First-principles data

We ran RPBE on interstitial B solute at the Σ5 symmetric tilt grain boundary with boundary plane (210) and tilt axis [001] in L1_2-structured Al₃Sc (with 0.89 solute atoms per square nanometre) (remark: not checked against measurements) and found that its segregation energy relative to the equivalent site in bulk Al₃Sc (negative if bound), most stable site is -0.71 eV.